Computed values

formula & symmetry & system & method & E_vac − E_CBM [eV] \\
\hline
GeO₆ScTa (100) surface & P4₂nm & slab thickness = 7.0 Å & GAM & 4.65 \\